Calculated properties

formula & symmetry & theory & result \\
\hline
Ga4SeS3 & R3m & r2SCAN+rVV10 with independent particles and HSE06's gap & ion-clamped dielectric constant within the independent-particle approximation (IPA) 6.39; variation of the optical absorption onset with polarisation 1.20 eV; photovoltaic efficiency limit for an absorber thickness of 500 nm 11.4 %; linear absorption coefficient at a wavelength of 589 nm 0.00 per μm \\
Ag2SrO2 & I41/amd & r2SCAN with independent particles and r2SCAN's gap & ion-clamped dielectric constant within the independent-particle approximation (IPA) 5.73; variation of the optical absorption onset with polarisation 0.47 eV \\